Computed values

At the HSE06 on r2SCAN geometries level, an O atom (bonded to 2 Ga and 1 Zn; 2.84 Å from the defect) at an O vacancy (charge 0; the missing O was bonded to 1 Ga and 2 Zn; nearest metals Ga at 1.5 Å, Zn at 1.7 Å, Zn at 1.9 Å, Ga at 2.7 Å and Ga at 2.7 Å) in amorphous InGaZnO4 (cooled at 270 K/ps) (remark: such values missed their lab check; a learned potential made the glass; includes a lasting rearrangement of the glass) shows a ¹⁷O NMR quadrupolar coupling parameter C_Q of 5.59 MHz.